{"formula": "CaCuZnGa2", "sg": "I-4m2", "xc": "r2SCAN", "energy of formation [eV/atom]": -0.4}
{"formula": "SnPO4", "sg": "C2/m", "xc": "r2SCAN", "energy of formation [eV/atom]": -2.1}
{"formula": "Cs4CdZnPb2", "sg": "C2/m", "xc": "r2SCAN", "energy of formation [eV/atom]": -0.3}
{"formula": "Ti2NiPt2CuAl2", "sg": "P-4m2", "xc": "r2SCAN", "energy of formation [eV/atom]": -0.8}
{"formula": "MgZrCdTl", "sg": "Pmmm", "xc": "r2SCAN", "energy of formation [eV/atom]": -0.2}
{"formula": "Tl3FeF6", "sg": "P21/c", "xc": "r²SCAN+U", "energy of formation [eV/atom]": -2.2}
{"formula": "CaZrTaIr2", "sg": "I-4m2", "xc": "r2SCAN", "energy of formation [eV/atom]": -0.7}
{"formula": "Sr8InGa2", "sg": "Imm2", "xc": "r2SCAN", "energy of formation [eV/atom]": -0.3}
{"formula": "CeMnSi2", "sg": "Cmcm", "xc": "r2SCAN", "energy of formation [eV/atom]": -0.7}
{"formula": "K5AgO", "sg": "C2/c", "xc": "r2SCAN", "energy of formation [eV/atom]": -0.4}
{"formula": "Ba2ZnFeO6", "sg": "Fm-3m", "xc": "r²SCAN+U", "energy of formation [eV/atom]": -2.0}
{"formula": "La2O(CN2)2", "sg": "C2/c", "xc": "r2SCAN", "energy of formation [eV/atom]": -1.5}
{"formula": "Y4SbPSe2", "sg": "P2/m", "xc": "r²SCAN+rVV10", "energy of formation [eV/atom]": -1.9}
{"formula": "FrLiBeF4", "sg": "P21/c", "xc": "r2SCAN", "energy of formation [eV/atom]": -3.3}
{"formula": "TlCeBr6", "sg": "R-3", "xc": "r²SCAN+rVV10", "energy of formation [eV/atom]": -1.3}
{"formula": "Rb3ErAc2Se6", "sg": "C2/m", "xc": "r²SCAN+rVV10", "energy of formation [eV/atom]": -2.1}
{"formula": "Mg3Pt12Al", "sg": "P4/mmm", "xc": "r2SCAN", "energy of formation [eV/atom]": -0.6}
{"formula": "ZnInGaTe2Se2", "sg": "P1", "xc": "r²SCAN+rVV10", "energy of formation [eV/atom]": -0.6}
{"formula": "Ra2PbF6", "sg": "Immm", "xc": "r2SCAN", "energy of formation [eV/atom]": -3.6}
{"formula": "VPd9Bi2", "sg": "P4/mmm", "xc": "r2SCAN", "energy of formation [eV/atom]": -0.2}
{"formula": "La4PdZn", "sg": "F-43m", "xc": "r2SCAN", "energy of formation [eV/atom]": -0.4}
{"formula": "La2Ag3In4Ga", "sg": "P-4m2", "xc": "r2SCAN", "energy of formation [eV/atom]": -0.4}
{"formula": "Ag5Ga2", "sg": "C2/c", "xc": "r2SCAN", "energy of formation [eV/atom]": 0.0}
{"formula": "AgGeNbO5", "sg": "C2/c", "xc": "r2SCAN", "energy of formation [eV/atom]": -2.0}